DFT results

At the DFT-r2SCAN level, Cr₂IrO₈P [#65] (remark: doubtful) shows a magnetic moment of 0.33 μB/atom.
At the DFT-HSE06 level, cubic potassium manganese trichloride ((111) biaxial strain, ε = -2%) shows a magnetic moment of 0.00 μB/atom.
At the DFT-r2SCAN level, CoIn₄Ni₂ [#166] shows a magnetic moment of 0.30 μB/atom.
At the r²SCAN+SOC level, L12 GeMn₃ shows a magnetic moment of 2.35 μB/atom. Measurements on GeMn3 (D0_22, I4/mmm) find a saturation moment per atom of 0.23 μB (298 K, composition Mn3.4Ge).
At the DFT-r2SCAN level, ZnCoAl4O8 [F-43m] shows a magnetic moment of 0.21 μB/atom.
At the vdW-DF-cx level, Cr₃Ge [#225] shows a magnetic moment of 0.43 μB/atom.
At the rev-vdW-DF2 level, F₆HgMn [#12] shows a magnetic moment of 0.38 μB/atom.
According to DFT-PBEsol, MnCr4Al [F-43m] has a magnetic moment of 0.23 μB/atom.